DFT results

NaSnN (space group P63mc, No. 186), -2% uniaxial strain along [0001] / r²SCAN / computed band gap: 1.6 eV
Sc2InAl2N5 (space group R-3m, No. 166), +3% biaxial strain in the (0001) plane / GGA-PBEsol / lattice constant a: 3.169 Å / lattice constant c: 37.29 Å / density: 5.049 g/cm³ / mean distance to the nearest neighbour: 2.185 Å / shortest distance from In to its first shell of neighbours: 2.318 Å / longest distance from In to its first shell of neighbours: 2.318 Å
La2C3 (space group I-43d), +0.8% biaxial strain in the (001) plane / r²SCAN / density of states within about 0.4 eV of the Fermi level: 0.621 states/eV per atom
Ba2AlTaO6 (space group P4/mmm, No. 123) / GGA-PBE / elastic constant C33: 209.3 GPa / elastic constant C44: 118.3 GPa